First-principles data

1. Cu$_{4}$Al$_{3}$Sn$_{3}$ [P3m1, no. 156]: MACE-MPA-0 (machine-learned potential) arithmetic mean of the Voigt and Reuss shear moduli 26.57 GPa, Young's modulus (Voigt–Reuss–Hill average) 71.22 GPa, second-order elastic constant C$_{11}$ 103.3 GPa, second-order elastic constant C$_{12}$ 63.29 GPa, second-order elastic constant C$_{13}$ 53.99 GPa, second-order elastic constant C$_{33}$ 119.3 GPa